Calculated properties

compound, symmetry, system, functional, result
Sc3InN4, C2/m, -1% biaxial strain in the (001) plane, DFT-PBEsol, maximum first-shell In–neighbour separation r_max 2.334 Å; (001) out-of-plane strain 0.653 %
In2Ga2NAs3, Pm, +1% biaxial strain in the (100) plane, DFT-PBEsol, maximum first-shell In–neighbour separation r_max 2.221 Å; (100) out-of-plane strain -0.544 %